Q: What does r2SCAN give for TiCrP [P-62m, no. 189]?
A: The formation energy is -0.94 eV per atom.

Task: estimate the r2SCAN result for TcAl2 [I4/mmm, no. 139].
Answer: formation energy -0.45 eV per atom

Q: What does r2SCAN+rVV10 give for CsBi2ClF6 [R-3m, no. 166]?
A: The formation energy is -2.52 eV per atom.

Task: estimate the r2SCAN+rVV10 result for Ba4N2HCl [P-3m1, no. 164].
Answer: formation energy -1.20 eV per atom

Task: estimate the r2SCAN+rVV10 result for Sr2YN2 [P-3m1, no. 164].
Answer: formation energy -1.19 eV per atom

Q: What does r2SCAN+rVV10 give for PbSnTe2 [R-3m, no. 166]?
A: The formation energy is -0.38 eV per atom.

Q: What does PBEsol give for Na2Dy3O(BO3)3 [P1]?
A: The formation energy is -2.91 eV per atom.

Q: What does r2SCAN give for SrB3C3 [Pm-3n]?
A: The formation energy is 0.03 eV per atom.